Computed values

PBEsol predicts that BaAl2O4 (space group Ama2) has a softest optical mode frequency at q = 0 (negative if unstable) of 37.46 1/cm, an average ε_∞ of 3.089 and an orientationally averaged refractive index in the long-wavelength limit of 1.758. Measurements on BaAl2O4 (P63) find a refractive index of 1.683 (at 589 nm).
HSE12s gives SnMg3Te4 (space group P4/mmm) a computed bandgap of 0.00 eV.
optB88-vdW gives PbSr4Se5 (space group I4/m) (remark: doubtful: it includes the strain energy of another functional's geometry) an enthalpy of formation of -2.03 eV atom⁻¹.
r2SCAN gives Ti4Co7Ni (space group P2/m) (at 10 GPa) a softest optical mode frequency at q = 0 (negative if unstable) of -41.40 1/cm.
PBEsol predicts that HgCd2SeTe2 (space group Imm2) has an enthalpy of formation of -0.33 eV atom⁻¹.
HSE06 gives ZnCaC2N4 (space group R-3m) (superlattice with 1/1 periodicity) a computed bandgap of 4.13 eV.
r2SCANh gives TaRb2CsPo4 (space group I-42m) a computed bandgap of 1.87 eV.
LDA gives WZrNb (space group Imma) a computed bandgap of 0.00 eV.
LDA+SOC gives Al5W3 (space group Pmmm) a density of electronic states g(E) within roughly 0.2 eV on either side of the Fermi level of 0.498 states/eV per atom.
r2SCAN+rVV10 gives Cd2BeO3 (space group Imm2) an enthalpy of formation of -1.68 eV atom⁻¹.
LDA predicts that Ag3SbTe4 (space group C2/m) (remark: doubtful: it includes the strain energy of another functional's geometry) has an enthalpy of formation of 0.00 eV atom⁻¹.
HSE06 predicts that MoWSi4 (space group P4/nmm) has a computed bandgap of 0.00 eV.
r2SCAN gives InAl2NAs2 (space group I-4m2) (+2% biaxial strain in the (001) plane) an atomic volume of 19.4 Å3/atom.
r2SCAN gives Ga2SrSe2Te2 (space group Cccm) an average electron effective mass of 0.34 m_e.
PBEsol predicts that ScLuAs2O8 (space group I-4m2) has an average electron effective mass of 0.47 m_e.
r2SCAN predicts that eta-Mn3N2 (uniaxial [001] strain of -1.6%) has an atomic volume of 10.5 Å3/atom.